Calculated properties

r²SCAN gives MgO (Fm-3m) (in shear on (001) along [110], other stresses relaxed) a true shear stress τ at γ = 1.4% of 2.23 GPa, a true shear stress τ at γ = 3.5% of 5.54 GPa, a true shear stress τ at γ = 7% of 10.8 GPa, a true shear stress τ at γ = 10.5% of 15.7 GPa, a true shear stress τ at γ = 14% of 19.9 GPa and a true shear stress τ at γ = 17.5% of 23.1 GPa.
r2SCAN+rVV10 gives a loss peak (mostly the Ge-H stretch of GeH bonded to three Ge) in the infrared difference spectrum (after less before, reacting groups only, field normal to the surface, 20 cm-1 line width) of the step O-H* + MoO2Cl2 → O-MoO2Cl* + HCl on Ge(100)-2×1 saturated with one OH and one H per dimer (OH groups aligned on one side of the row) (1.3 nm² surface cell) (remark: not checked against measurements; this method's intensities are noisy on Si and Ge, and weak ones by twofold or more; the product may have lower forms) an IR band strength lost per cell, taken as that of one line with the same peak amplitude of 23 km/mol.
transition-state theory on HSE06-D3(BJ)//r2SCAN+rVV10 gives the reaction O-H* + Ru(tmm)(CO)3 → O-Ru(CO)3(tmm·H)* (Ru(tmm)(CO)3 = tricarbonyl(trimethylenemethane)ruthenium) at a full inhibitor layer of acetylacetone (enol) (bound by Hacac + OH* → C5H7O2* + H2O; 3.0 per nm²) on hydroxylated m-ZrO2(-111) with 4.5 bridging OH/nm² (A = 1.33 nm², P = 10 Pa) (remark: not checked against measurements; from a constrained structure, not a true saddle; the final products' energy is unknown; with estimated vibrations) a log10(r_net / s⁻¹) per site at 150 °C, competing reactions neglected of -38.5, a log10(r_net / s⁻¹) per site at 250 °C, competing reactions neglected of -31.2 and a log10(r_net / s⁻¹) per site at 350 °C, competing reactions neglected of -26.3.
HSE06+rVV10 on r2SCAN+rVV10 geometries gives single Ru atom on freestanding pristine hexagonal bilayer SiO2 (remark: not checked against measurements) an activation energy for penetration of the sheet from the site where it lands of 0.29 eV.
PBEsol predicts that randomly distributed B_N substitutional defects in cubic HfN (Fm-3m) (concentration 6% on the nitrogen sublattice, 2.9 per 100 sites overall) has a typical B–B nearest-neighbor distance of 4.80 Å, a typical distance d(B–N) to the closest N atom of 3.19 Å, a typical distance d(B–Hf) to the closest Hf atom of 2.25 Å, a typical N–N nearest-neighbor distance of 3.15 Å, a typical distance d(N–Hf) to the closest Hf atom of 2.24 Å and a typical Hf–Hf nearest-neighbor distance of 3.17 Å.
PBEsol ΔSCF on r2SCAN+rVV10 geometries gives a surface Ir atom (bonded to 9 Ir, and to Mo of the adsorbate; 0.1 Å above the adsorbate-free surface's top heavy atom) beside intact adsorbed MoO2Cl2 on bare (111)-oriented iridium surface (0.98 nm⁻² coverage) (remark: its lab check passed, but had no case like this; partly dissociated, with a bond stretched by over 18%; at best metastable, as a reacted form is lower) an E_B(Ir 4f7/2) (E_F = 0, calibrated to one experimental line) of 60.52 eV and a XPS chemical shift of Ir 4f7/2 from the substrate component of -0.29 eV.
rev-vdW-DF2 gives Ta((CH3)3CN)(N(CH3)2) adsorbed on Al-terminated Al3Ta(110) an adsorbate net charge from Bader charge analysis of -1.15 e, a work function change upon adsorption at one adsorbate per 1.4 nm² of -0.66 eV and a largest harmonic frequency of the adsorbed species of 3008 cm^-1.
optB88-vdW//rev-vdW-DF2 gives Ta(CH3OH)(CH3O)(NH) adsorbed on N-terminated ε-TaN(10-11) (remark: the same calculation in rev-vdW-DF2 missed its lab check) a ΔE_form, energy zero set by solid Ta and CH4, H2O, NH3 and H2 gases of -2.20 eV.